DFT results

r2SCAN predicts that orthorhombic AlCo3Hf3In2Ir3 in #44 has an average DOS within approximately ±0.4 eV of the Fermi level of 0.296 states/eV per atom, a spin polarisation of the electronic states near the Fermi level of 70.15 %, a Voigt–Reuss–Hill shear modulus of 82.49 GPa, an E_Hill of 215.4 GPa, a maximum site-projected spin moment of 1.345 Bohr magnetons and an E_mix (ref. HfIrCoAl and HfIrCoIn, both F-43m) of 0.746 meV per atom. HSE06 predicts that Ag incorporated on the Cu sublattice in orthorhombic CuIn4Ir in #69 (1-in-4 replacement) has an energy of substitution of 0.12 eV. r2SCAN gives the tetragonal HfSb2 (101) surface in #140 (slab thickness = 9.0 Å) an average DOS within approximately ±0.2 eV of the Fermi level of 0.362 states/eV per atom. HSE06 predicts that monoclinic Ge4Si7Sn5 in #6 has a calculated energy of the lowest unoccupied state relative to the highest occupied state of 0.000 eV. HSE06+D3(BJ) predicts that P incorporated on the S sublattice (site 5 of 5) in trigonal Hf2S5Se3Zr2 in #156 (1-in-15 replacement) has a calculated energy of the lowest unoccupied state relative to the highest occupied state of 0.000 eV. r2SCAN gives rock-salt HfC in Fm-3m an average DOS within approximately ±0.4 eV of the Fermi level of 0.120 states/eV per atom. LDA gives a neutral vacant S site in a sheet of Ga2STe (simulation box of 48 atoms) (remark: doubtful) a valence band maximum below the vacuum level of 5.01 eV. HSE06 gives the tetragonal AlGaSe4Sr (100) surface in #125 (slab thickness = 7.7 Å) a calculated minimum direct band gap of 3.512 eV.